Within r2SCAN+rVV10, polar orthorhombic (Pca21) ZrO2 with Y on 3.12% of the cation sites and Ta on 3.12% of the cation sites (stress-free, one quasi-random Zr30YTaO64 cell, lowest unconstrained path found for polarization reversal in 32 formula units) (remark: not checked against measurements) is found to have an energy barrier for polarization reversal of 33.7 meV per formula unit.
Within PBEsol, polar orthorhombic (Pca21) Hf0.5Zr0.5O2 with La on 3.12% of the cation sites, Ga on 3.12% of the cation sites and compensating vacancies on 1.56% of the O sites (stress-free, one quasi-random Hf15Zr15LaGaO63 cell, uniform polarization reversal through the tetragonal structure) (remark: not checked against measurements; the tetragonal structure is distorted) is found to have an energy barrier for polarization reversal of 44.2 meV per formula unit, an E_reversed − E_initial (dopants fixed in place) of 21.8 meV per formula unit and a spontaneous polarization Ps (half the switched charge along c) of 48.3 μC/cm2.
Within HSE06 on r2SCAN+rVV10 geometries, polar orthorhombic (Pca21) Hf0.5Zr0.5O2 with Gd on 6.25% of the cation sites and compensating vacancies on 1.56% of the O sites ((111) film at -1% biaxial strain, one quasi-random Hf15Zr15Gd2O63 cell, lowest unconstrained path found for polarization reversal in 32 formula units) (remark: not checked against measurements) is found to have an energy barrier for polarization reversal of 39.7 meV per formula unit.
ZrO₂ (polar orthorhombic, No. 29) doped with Gd and Ta on 6.25% and 6.25% of the cation sites respectively (stress-free, one Zr₂₈Gd₂Ta₂O₆₄ SQS, most favourable unconstrained ferroelectric reversal path identified in a cell of 32 f.u.) was studied in PBEsol (remark: not checked against measurements; its saddle is one of uniform reversal), where its energy barrier for polarization reversal equals 29.5 meV per formula unit.
AlN (wurtzite), Yb content 25% of cation sites (stress-free, one Al₃₆Yb₁₂N₄₈ SQS, most favourable unconstrained ferroelectric reversal path identified in a cell of 48 f.u.) was studied in r²SCAN (remark: not checked against measurements), where its energy barrier for polarization reversal equals 65.4 meV per formula unit.
Within PBEsol, Al₀.₇₅Sc₀.₂₅N (wurtzite), Lu content 2.08% of cation sites (stress-free, one Al₃₅Sc₁₂LuN₄₈ SQS, most favourable unconstrained ferroelectric reversal path identified in a cell of 48 f.u.) (remark: not checked against measurements) is found to have an energy barrier for polarization reversal of 71.5 meV per formula unit.
GaN (wurtzite), Yb content 25% of cation sites (σ = 0, Ga₃₆Yb₁₂N₄₈ SQS (one configuration), homogeneous P reversal, wurtzite → h-BN-like → inverted wurtzite) was studied in HSE06 on r2SCAN+rVV10 geometries (remark: not checked against measurements), where its energy barrier for polarization reversal equals 307.6 meV per formula unit.
GaN (wurtzite), Sc content 33.3% of cation sites ((0001) layer under equibiaxial strain of +1%, one Ga₃₂Sc₁₆N₄₈ special quasi-random cell, domain-wall-free polarity inversion through the h-BN-like layered structure) was studied in LDA (remark: not checked against measurements), where its energy barrier for polarization reversal equals 252.3 meV per formula unit and its E_reversed − E_initial (dopants fixed in place) equals 0.7 meV per formula unit.
ZrO₂ (polar orthorhombic, No. 29) doped with Y and Nb on 6.25% and 6.25% of the cation sites respectively ((001) film, εxx = εyy = 0%, single SQS cell (Zr₂₈Y₂Nb₂O₆₄), lowest unconstrained switching pathway found, 32 f.u. switched) was studied in r2SCAN+rVV10 (remark: not checked against measurements), where its energy barrier for polarization reversal equals 28.4 meV per formula unit.
Within r2SCAN+rVV10, wurtzite-type AlN with In substituting 8.33% of the cations in c-axis-oriented columns (no applied stress, Al₄₄In₄N₄₈ supercell, polarization reversed uniformly by way of the layered hexagonal phase) (remark: not checked against measurements) is found to have an energy barrier for polarization reversal of 289.5 meV per formula unit, an E_reversed − E_initial (dopants fixed in place) of 0.0 meV per formula unit and a spontaneous polarization Ps (half the switched charge along c) of 132.6 μC/cm2.
Within r²SCAN, ZnO (wurtzite), Mg content 16.7% of cation sites ((0001) layer under equibiaxial strain of -1%, one Zn₄₀Mg₈O₄₈ special quasi-random cell, domain-wall-free polarity inversion through the h-BN-like layered structure) (remark: not checked against measurements) is found to have an energy barrier for polarization reversal of 280.6 meV per formula unit and an E_reversed − E_initial (dopants fixed in place) of -0.1 meV per formula unit.
wurtzite AlN co-doped with Zn (8.33% of cation sites) and Si (8.33% of cation sites) ((0001) film, εxx = εyy = -1%, single SQS cell (Al₄₀Zn₄Si₄N₄₈), lowest unconstrained switching pathway found, 48 f.u. switched) was studied in PBEsol (remark: not checked against measurements), where its energy barrier for polarization reversal equals 91.1 meV per formula unit.